compound	symmetry	system	theory	electronic density of states near the Fermi level (within about 0.4 eV) [states/eV per atom]
TaPd$_2$Cu	I4/mmm	-	r²SCAN	0.504
AlB2-type TiB$_2$	-	$\mathrm{N_{B}}$, 1 in 16	r²SCAN	0.250
La$_4$BiAsSe$_2$	P2/m	$\mathrm{La_{i}}^{×}$, 32-atom cell	r²SCAN	0.471
LaWN$_2$	C2/m	-	LAK	0.322
NbWSSe$_3$	Pmn2$_1$	$\mathrm{Te_{S}}$, 1 in 4	r2SCAN+SOC	0.393
Ti$_6$InBi	Pm$\bar{3}$	$\mathrm{Ti_{In}}^{×}$, 32-atom cell	r2SCAN+SOC	1.306
CaMg2ZnN	P4/mmm	-	LDA	0.463
Bi$_2$Pd	Fm$\bar{3}$m	$\mathrm{V_{Pd}}^{×}$, 24-atom cell	PBEsol	0.403